Computed values

With r2SCAN, we obtain for nickel replacing germanium (NiGe) in chalcopyrite magnesium germanium diphosphide (1 in 8) a substitution energy of 1.73 eV.
Calculations on nitrogen replacing sulfur (NS) (site 1 of 2) in monoclinic La4PtSeS2 [P2/m] (1 in 8) with PET-MAD-S 1.6 (machine-learned potential) yield a substitution energy of 1.95 eV.
Calculations on BaSr2FeO5 [Immm] with PBEsol (remark: doubtful; without LO-TO splitting) yield a top optical phonon of 537 cm-1.
With PBEsol, we obtain for a neutral tantalum-on-molybdenum antisite (TaMo) in trigonal Ta2MoSi2C5 [P3m1] (40-atom cell, from the pure elements) a defect formation energy of -0.89 eV.
With r2SCAN+D3(BJ), we obtain for tantalum replacing hafnium (TaHf) (next to 6 Te) in trigonal Hf2ZrSeTe5 [P3m1] (1 in 8) a density of states within about 0.4 eV of the Fermi level of 0.254 states/eV per atom.
Calculations on the (100) surface of orthorhombic SrGeOSe2 [P212121] (7.0 Å film) with r2SCAN+rVV10 yield an electron affinity of 3.09 eV.
With r2SCAN, we obtain for the (001) surface of tetragonal ScW [P4/nmm] (22.5 Å film) a work function of 3.00 eV.
With SOGGA, we obtain for Au substituting for Zn (site 1 of 2) in SrAg6Zn6 [C2/m] (1 in 12) a density of states within about 0.4 eV of the Fermi level of 0.339 states/eV per atom.
With r2SCAN, we obtain for the (010) surface of monoclinic Au5Zn2Al2 [C2/m] (8.7 Å film) a surface energy of 0.85 J/m2.
With LDA, we obtain for a neutral missing indium atom (VIn) (site 2 of 2) in tetragonal Mg5In4Ga [P4/mmm] (40-atom cell, from the pure elements) (remark: doubtful: it includes the strain energy of another functional's geometry) a defect formation energy of 0.93 eV.
Calculations on hexagonal CrSnO2 [P63/mmc] with LDA (remark: doubtful) yield a density of states within about 0.4 eV of the Fermi level of 0.227 states/eV per atom.
With HSE06, we obtain for the (110) surface of tetragonal Sc3RhGa2 [P4/mmm] (4.6 Å film) a work function of 3.86 eV.